Simulation summary

In the lab, Ti2O3 (R-3c) shows a band gap of 0.1 eV. optB88-vdW predicts that tistarite (Ti₂O₃) has a theoretical band gap of 0.00 eV.